{"compound": "hydroxylated anatase TiO2(001) at a terminal OH coverage of 4.7 nm⁻²", "system": "surface O atom (bonded to 2 Ti, and to Hf of the adsorbate; 0.9 Å below the adsorbate-free surface's top heavy atom) beside intact adsorbed HfI4, surface coverage 0.78 nm⁻²", "method": "PBEsol ΔSCF on r2SCAN+rVV10 geometries", "remark": "its lab check passed, but had no case like this; the real surface's full reconstruction is left out", "core-level O 1s binding energy (from the vacuum level of the adsorbate-free surface, calibrated to one measured line) [eV]": 535.92, "core-level O 1s binding-energy shift (relative to the substrate's own line) [eV]": 0.23}
{"compound": "gaseous IrCp(vtms)(CO)", "system": "name: carbonyl(cyclopentadienyl)(vinyltrimethylsilane)iridium", "method": "binary-encounter-Bethe (BEB) theory on G0W0 levels//ωB97X-D3(BJ)", "remark": "not checked against measurements", "electron-impact ionization rate coefficient (Maxwellian electrons, kT = 2 eV) [m³/s]": 1.8e-15, "electron-impact ionization rate coefficient (Maxwellian electrons, kT = 3 eV) [m³/s]": 1.2e-14, "electron-impact ionization rate coefficient (Maxwellian electrons, kT = 5 eV) [m³/s]": 6.6e-14, "electron-impact ionization rate coefficient (Maxwellian electrons, kT = 10 eV) [m³/s]": 3.1e-13}
{"compound": "single W adatom at a type-A step edge (square microfacet) of Zr(0001)", "method": "RPBE", "remark": "the same calculation in r2SCAN+rVV10 missed its lab check on barriers; the adatom is metastable, as it's lower once it enters or rearranges the surface; it may sink or react before it hops; the program warned about an electronic state; the slab's magnetism may be an artefact", "hopping barrier on the upper terrace [eV]": 0.263, "barrier for descending the step by a hop, from its upper edge [eV]": 0.128, "Ehrlich-Schwoebel barrier by a hop (descent saddle less terrace saddle) [eV]": -0.749, "barrier for descending the step by exchange, from its upper edge [eV]": 0.000, "Ehrlich-Schwoebel barrier by exchange (descent saddle less terrace saddle) [eV]": -0.876}
{"compound": "amorphous In-Ga-Zn oxide (In:Ga:Zn = 10:1:1)", "system": "Zn atom (bonded to 5 O at 2.00 to 2.07 Å), defect-free, quenched sample 5", "method": "r2SCAN with semicore states", "remark": "such values missed their lab check; a learned potential made the glass", "quadrupole coupling C_Q of ⁶⁷Zn [MHz]": 13.5}
{"compound": "amorphous In-Zn-O with In:Zn = 2:1", "system": "O atom (bonded to 4 In; 3.28 Å from the defect) at an O vacancy (charge +2; the missing O was bonded to 2 In and 1 Zn; nearest metals Zn at 1.5 Å, In at 2.1 Å, Zn at 2.7 Å, In at 2.9 Å and Zn at 3.1 Å)", "method": "r2SCAN meta-GGA", "remark": "such values missed their lab check; a learned potential made the glass", "quadrupole coupling C_Q of ¹⁷O [MHz]": -1.95, "field-gradient asymmetry η": 0.23}
{"compound": "one Se atom on free-standing graphene with a single C vacancy whose 3 rim atoms are replaced by N", "method": "rev-vdW-DF2 on r2SCAN+rVV10 geometries", "remark": "r2SCAN+rVV10 missed the one such barrier measured; bonds of the sheet break open; partly strain, at r2SCAN+rVV10's lattice constant", "energy relative to the free atom (at the transition state for passing through) [eV]": 1.62}
{"compound": "a shorted capacitor of polar (Pca21) Hf0.5Zr0.5O2 (001) between W(110) electrodes", "system": "8 cation planes thick, ordered alloy, bcc W strained to fit the film, abrupt single-domain model, polarization counted from cubic fluorite, with V in place of all the outermost cations and 1/2 O added for each outermost cation at its top interface, at the bottom electrode", "method": "RPBE on r2SCAN+rVV10 geometries", "remark": "the same calculation in r2SCAN+rVV10 missed its lab check; sensitive to spin; includes any change in the interface's bonding", "change in the electron barrier on polarization switching (pointing away from the electrode minus toward it) [eV]": -0.40}
{"compound": "OH/H2O-terminated GaN(0001) (3:1 ratio, one ligand on every top Ga)", "system": "etch step *Ga + *OH + HF(g) + NH3(g) → *Ga-F + H2O(g) + NH3(g) (HF turning OH into H2O, with NH3 as the proton's relay), surface area of 1.05 nm² per cell", "method": "r2SCAN+rVV10", "remark": "not checked against measurements; the polar slab has an unscreened field; the surface is metastable, as it has a lower form", "co-adsorption energy of both molecules before reaction (negative if bound) [eV]": -1.30, "reaction energy (from the separated reactants to the separated products) [eV]": -0.29, "reaction energy (from the separated reactants to the separated products, at the best site found) [eV]": -0.35, "reaction energy (from the separated reactants to the adsorbed products, before desorption) [eV]": -1.40, "desorption energy of both gaseous products [eV]": 1.11}
{"compound": "α-quartz SiO2", "space_group": "#154", "system": "carbon-hydrogen pair (C(Si)–H(i)), M_tot = 0 μ_B at q = +1, M_tot = 1 μ_B at q = 0, metastable state at q = 0", "method": "HSE06 hybrid DFT", "remark": "one charge is never the lowest (negative U); one vibration describes it poorly; such barriers missed their lab check, and real ones can be far lower", "classical capture barrier from the configuration-coordinate curves (electron capture at charge +1) [eV]": 0.23, "Marcus capture barrier (electron capture at charge +1) [eV]": 0.01, "classical capture barrier from the configuration-coordinate curves (hole capture at charge 0) [eV]": 1.23, "Marcus capture barrier (hole capture at charge 0) [eV]": 0.81}
{"compound": "ZnInGaO4", "space_group": "#160", "system": "arsenic on the oxygen site (As(O)), uncharged defect, 1 unpaired electron, oxygen position with 1 Ga and 3 Zn in the first shell, ordered lattice", "method": "PBEsol (partly with r2SCAN force constants) + T-matrix", "remark": "not checked against measurements; leaves out scattering by the defect's spin or reorientation; the real, disordered material conducts heat much less well", "lowest resonant phonon-scattering frequency (sharp or broad, from the scattering phase shifts) [THz]": 1.7}
{"compound": "fluorite CaF2", "system": "vacancy-hydrogen pair (v(Ca)–H(i)), charge -1, C2v symmetry, atom: the defect's H, with 2 F and 1 Ca as neighbours", "method": "r2SCAN meta-GGA", "distance H···F (to the nearest acceptor that the F-H faces) [Å]": 1.16, "distance F···F (to the nearest acceptor that the F-H faces) [Å]": 2.26, "angle F-H···F (to the nearest acceptor that the F-H faces) [degrees]": 157}
{"compound": "intermediate in aqueous H2O2 oxidation of the Ge-Si bond in the GeH2(SiH3)-SiH3 SiGe cluster model", "system": "2 further explicit waters, etchant at 1 mol/L, multistep oxidation; at this point: with the bond whole", "method": "B3LYP-D4/C-PCM", "Ge-Si distance (bond to the leaving group) [Å]": 2.417}
{"compound": "PZT 50/50", "space_group": "No. 160", "system": "K substituting for Ti", "method": "r2SCAN meta-GGA", "remark": "this charge state isn't settled", "distance from the K atom to its nearest neighbour, O (charge -1) [Å]": 2.43, "displacement of the K atom from the lattice site (charge -1) [Å]": 0.79, "distance from the K atom to its nearest neighbour, O (charge -3) [Å]": 2.24, "displacement of the K atom from the lattice site (charge -3) [Å]": 0.25}
{"compound": "reaction CH3OH* → CH3* + OH* on Ir(111) precovered with 1.9 (MeCp) per nm²", "system": "in-plane cell area 1.61 nm²", "method": "optB88-vdW//rev-vdW-DF2", "remark": "the same calculation in rev-vdW-DF2 missed its lab check on clean surfaces' barriers", "activation barrier from the adsorbed reactant [eV]": 1.89, "reverse activation barrier from the separately adsorbed products [eV]": 2.20, "energy of the transition state relative to the gas-phase reactant [eV]": 1.28}
{"compound": "h-BN", "system": "magnesium-silicon pair (Mg(B)–Si(B)), at the measured lattice, charge +1, spin 1/2, about C1 symmetry, nucleus: B with 3 N at 1.44 to 1.45 Å, 1.44 Å from the atom with the most spin", "method": "HSE06 hybrid DFT", "quadrupole coupling eQVzz/h of ¹¹B [MHz]": 3.65, "field-gradient asymmetry η": 0.26, "net spin on the atom (in its Voronoi cell) [electrons]": 0.006, "net s spin on the atom (in its PAW sphere) [electrons]": -0.003, "net p spin on the atom (in its PAW sphere) [electrons]": -0.003}
{"compound": "Si2CN4", "space_group": "Aea2", "system": "Y on Si's site", "method": "HSE06 hybrid DFT", "remark": "the host's gap may be too narrow; not checked against measurements", "transition level above valence band (+3/0) [eV]": 0.72, "transition level below conduction band (+3/0) [eV]": 5.07, "transition level above valence band (0/-1) [eV]": 0.80, "transition level below conduction band (0/-1) [eV]": 4.98}
{"compound": "OH⁻-mediated Sc–N bond scission in the ScN model cluster ScCl2(H2O)-NHSc(OH)2(H2O) in water", "system": "hydrolysis reaction, 3 additional explicit waters, etchant concentration 1 mol/L", "method": "LC-ωPBE-D3(BJ)/SMD//B3LYP-D4", "remark": "this method missed its lab check; the change with temperature is unreliable; the metal has fewer neighbors than in many solids, so may react far more easily than its film; the metal may hold too few waters; ωB97M-V's barriers on metals are below measured ones; forms with a further bridge, which can be much lower, were left out", "log10 of the Eyring rate per bond in s⁻¹ (80 °C, 1 mol/L of etchant)": 4.9}
{"compound": "rock-salt MgO", "system": "nitrogen-sodium pair (N(O)–Na(Mg)), charge 0, spin 1, about C2v symmetry, nucleus: O with 6 Mg at 2.09 to 2.13 Å, 2.92 Å from the atom with the most spin, mean of 4 alike", "method": "HSE06 hybrid DFT", "net p spin on the atom (in its PAW sphere) [electrons]": 0.030}
{"compound": "the second intermediate in the aqueous cleavage of the Si-O bond of SiF3-OHf(OH)3 (a cluster model of a silicate of Hf) by water", "system": "3 further explicit waters, in pure water, associative path; at this point: adduct", "method": "B3LYP-D4/C-PCM", "Si-O distance (bond to the leaving group) [Å]": 1.701}
{"compound": "SiH3N(CH3)2* → SiH2N(CH3)2* + H* on NiSi(111), Ni/Si termination, 1.9 OCH(CH3)CH2NMe2 per nm² precoverage", "system": "1.54 nm² cell, dmap: 1-dimethylamino-2-propoxide", "method": "harmonic transition-state theory on rev-vdW-DF2", "remark": "this method missed its lab check on clean surfaces' barriers; an adsorbed state may be short-lived; the layer has a lower arrangement that the search missed; may be too fast, as any rise to the separated fragments isn't counted", "log10 of the forward rate constant in s⁻¹ (200 °C)": 12.0, "log10 of the forward rate constant in s⁻¹ (300 °C)": 12.2, "log10 of the forward rate constant in s⁻¹ (400 °C)": 12.3}
{"compound": "LaF3 (0001)", "system": "ligand transfer F* + AlCl(CH3)2 → CH3* + AlFCl(CH3), which hands CH3 to a top La atom (originally bonded to 9 F; already with 2 CH3 in place of as many F), surface area of 1.33 nm² per cell", "method": "RPBE//r2SCAN+rVV10", "remark": "not checked against measurements", "adsorption energy before reaction (negative if bound) [eV]": -0.54, "reaction energy (from the separated reactants to the adsorbed products, before desorption) [eV]": 0.29}
{"compound": "pristine Rh(111) slab", "system": "band of the C-H stretch of CH3 bonded to N (the higher in wavenumber of 2 such; 2 modes per cell) at the reacting site before the step NMe2* + H* → HNMe2 (earlier: HNMe2 dissociates at a bond to H), in-plane cell area of 1.0 nm²", "method": "r2SCAN+rVV10", "remark": "not checked against measurements", "infrared intensity (per cell, field normal to the surface) [km/mol]": 43}
{"compound": "hydroxyl-covered (0001) face of hexagonal La2O3 with an areal density of 10.0 OH nm⁻²", "system": "reaction O-H* + O-AlMe(OiPr)* → (O)2Al(OiPr)* + CH4 (later ligand exchange; following O-H* + AlMe2(OiPr) → O-AlMe(OiPr)* + CH4; the grafted Al is bonded to one O and one OH of the surface), A = 1.20 nm² per surface cell", "method": "transition-state theory on r2SCAN+rVV10", "remark": "this method missed its lab check on barriers; may be largely strain", "log10 of the rate constant of crossing the barrier in s⁻¹ (100 °C)": -6.0, "log10 of the rate constant of crossing the barrier in s⁻¹ (200 °C)": -2.0, "log10 of the rate constant of crossing the barrier in s⁻¹ (300 °C)": 0.6, "log10 of the rate constant of crossing the barrier in s⁻¹ (400 °C)": 2.4}
{"compound": "Al3Hf", "space_group": "#139", "system": "freestanding 0.45-nm-thick (101)-oriented thin film, D0_22, 5-layer slab, both surfaces Al-terminated, cleavage plane 0.90 Å above the next Al plane", "method": "PBEsol on rescaled r2SCAN geometries", "density of states at the Fermi level [states/(eV atom)]": 0.548}
{"compound": "TiC", "space_group": "#225", "system": "interstitial sulfur (S(i)) diffusion, in its stable configuration S displaces C and occupies its site, at the highest-energy transition state for 3D diffusion, S coordinated by 2 C and 2 Ti", "method": "r2SCAN meta-GGA", "shortest S-C distance [Å]": 1.60, "shortest S-Ti distance [Å]": 2.07, "distance of S from the nearest ideal C site [Å]": 1.19, "length of S's hop [Å]": 1.17}
{"compound": "cubic diamond (C)", "system": "silver at a substitutional site (Ag(C)), charge 0, spin 3/2, about Td symmetry, nucleus: Ag with 12 C at 1.90 to 2.58 Å, part of the defect and with the most spin", "method": "PBEsol on HSE06 geometries", "net spin on the atom (in its Voronoi cell) [electrons]": 0.531}
{"compound": "In-Ga-Zn oxide (amorphous, 5:1:6 metal atomic ratio)", "system": "O atom (bonded to 1 In, 1 Ga and 2 Zn; 3.99 Å from the defect) at interstitial H (charge -1; as a hydroxyl; nearest metals Zn at 2.2 Å, Zn at 2.4 Å, In at 2.5 Å, Zn at 2.7 Å and In at 2.7 Å)", "method": "r2SCAN meta-GGA", "remark": "such values missed their lab check; a learned potential made the glass; it may ionize in a larger cell; metals trap two of the electrons, and in HSE06 such forms are almost never as stable as charge +1", "quadrupole coupling C_Q of ¹⁷O [MHz]": -1.86, "field-gradient asymmetry η": 0.61}
{"compound": "CH3* on Al/Ir-terminated IrAl(110) precovered with 3.9 Al*/nm²", "system": "in-plane cell area 1.02 nm²", "method": "RPBE//rev-vdW-DF2", "remark": "the same calculation in rev-vdW-DF2 missed its lab check on clean surfaces", "adsorption energy (negative if bound) [eV]": -2.73, "change in adsorption energy from the clean surface (positive if weaker) [eV]": -1.16}
{"compound": "H at an interstitial site in amorphous In-Ga-Zn oxide (In:Ga:Zn = 3:1:2 at. ratio)", "system": "168-atom supercell, sample 5", "method": "r2SCAN + transition-state theory", "remark": "a learned potential made the glass; the activation energy is too high, to judge by measurements", "log10 of the diffusivity's Arrhenius prefactor in cm²/s (charge +1, 100 to 400 °C)": -2.1}
{"compound": "manganese segregated at the Mo(110)∥TiN(001) coincidence interface", "system": "one impurity atom per 0.84 nm², near-coincidence match of 12:10 surface cells, in-plane rotation 26.2°, misfit accommodated by straining TiN -1.9% and -4.1%", "method": "RPBE", "remark": "the same calculation in r2SCAN missed its lab check; an idealized interface, with no sites tried inside the TiN; the fracture surfaces are metastable", "Rice-Wang change in the work of separation per solute atom (negative if embrittling) (solute on the Mo fracture surface) [eV]": -0.39}
{"compound": "the gas-phase protolysis Mo(CH2CHCH2)Cp(CO)2 + HBr → MoCpBr(CO)2 + CH3CHCH2", "method": "PW6B95-D3(BJ)//ωB97X-D3(BJ)", "remark": "the same calculation in ωB97M-V missed its lab check on transition metals' reaction enthalpies", "reaction enthalpy at 298 K [kJ/mol]": 2.3}
{"compound": "HfF4 (amorphous)", "system": "ligand transfer F* + SiCl3(CH3) → Cl* + SiFCl2(CH3), which hands Cl to a top Hf atom (originally bonded to 6 F), surface area of 1.39 nm² per cell", "method": "r2SCAN+rVV10", "remark": "this method missed its lab check on barriers; one site of one small amorphous model", "activation barrier (from the adsorbed state) [eV]": 0.61, "transition-state energy (relative to the separated reactants) [eV]": -0.04, "reverse barrier (from the adsorbed products) [eV]": 0.90, "overall barrier (largest rise from any state to a later one, desorption included) [eV]": 0.61}